DFT results

We ran r2SCAN+rVV10 on L12 PtNi3 in Pm-3m (+1% biaxial strain in the (001) plane) and found that its magnetic moment per atom is 0.7 μB per atom. Experiment gives unstrained PtNi3 (Cu3Au type (L1_2), ordered, Pm-3m) a saturation moment per atom of 0.38 μB (annealed, ordered; extrapolated to 0 K).
When CeAg2Ga in Fm-3m is calculated with PBEsol+SOC, the magnetic moment per atom is 0.1 μB per atom.
When As2 Ca1 Mn2 in P-3m1 is calculated with GGA-PBEsol (remark: not the ground state), the magnetic moment per atom is 0.9 μB per atom.
When Mn5 S1 Se3 Te1 in R3m is calculated with r2SCAN+rVV10 (remark: not the ground state), the magnetic moment per atom is 2.5 μB per atom.
When Co1 Ni3 in I4/mmm is calculated with WC, the magnetic moment per atom is 0.9 μB per atom. When Co0.25Ni0.75 (alloy, Fm-3m) is measured, the saturation moment per atom is 0.89 μB.
When MnFe2Pt3 in P2/m is calculated with rVV10+SOC (remark: not the ground state), the magnetic moment per atom is 1.7 μB per atom.
When F6 Mn1 Pt1 in R-3 is calculated with GGA-PBEsol, the magnetic moment per atom is 0.0 μB per atom.
When Nb1 Sc4 Si4 V3 in I-42m is calculated with PBEsol+SOC (remark: doubtful: the run may have ended in a false, metastable or unconverged electronic or spin state), the magnetic moment per atom is 0.0 μB per atom.
We ran r2SCAN meta-GGA on Cu1 Gd1 O2 in P6_3/mmc (-3% (0001) biaxial strain, out-of-plane dimension fixed) and found that its magnetic moment per atom is 1.8 μB per atom.
When Pt3Ni2Au in P4/mmm is calculated with HISS, the magnetic moment per atom is 0.6 μB per atom.
We ran r2SCAN meta-GGA on Eu6STe5 in C2/m and found that its magnetic moment per atom is 3.5 μB per atom.
When Ca1 Fe2 I6 in C2/m is calculated with HSE06 hybrid DFT, the magnetic moment per atom is 0.9 μB per atom.
We ran AM05 on Co2 Ni2 Pd1 Pt1 in Imm2 and found that its magnetic moment per atom is 0.9 μB per atom.
We ran r2SCAN meta-GGA on Fe7NiN2 in I4/mmm and found that its magnetic moment per atom is 1.9 μB per atom.
When Fe1 O1 P1 in P2_1/c is calculated with HSE06 hybrid DFT, the magnetic moment per atom is 0.3 μB per atom.
We ran PBEsol+SOC on Hf2 S4 Se4 Ta1 V1 in C2/m and found that its magnetic moment per atom is 0.2 μB per atom.
When Ge2 Mn1 Se4 in R-3m (at 2 GPa) is calculated with HSE06 hybrid DFT, the magnetic moment per atom is 0.5 μB per atom.
When Cu1 In1 Ni2 in P4/mmm (lattice parameters set to Pd2CuIn values) is calculated with GGA-PBEsol, the magnetic moment per atom is 0.0 μB per atom.
When L12 Mn3Ge in Pm-3m (-1.2% uniaxial strain along [001]) is calculated with DFT-LDA, the magnetic moment per atom is 1.7 μB per atom. In the lab, unstrained Mn3Ge (D0_22, I4/mmm) shows a saturation moment per atom of 0.23 μB (298 K, composition Mn3.4Ge).
When NaLaVO4 in P4/nmm is calculated with GGA-PBEsol (remark: not the ground state), the magnetic moment per atom is 0.1 μB per atom.
When Ag3 Hf1 Ti2 in P4/mmm (lattice parameters set to HfTi2Zn3 values) is calculated with GGA-PBEsol, the magnetic moment per atom is 0.3 μB per atom.
We ran HSE06 hybrid DFT on Ba1 F6 Re1 in R-3 and found that its magnetic moment per atom is 0.4 μB per atom.
When MnFeNi10 in C2/m is calculated with GGA-PBEsol, the magnetic moment per atom is 1.0 μB per atom.
When Hf1 Ni3 in Pm-3m (lattice parameters set to HfIr3 values) is calculated with r2SCAN meta-GGA, the magnetic moment per atom is 0.0 μB per atom.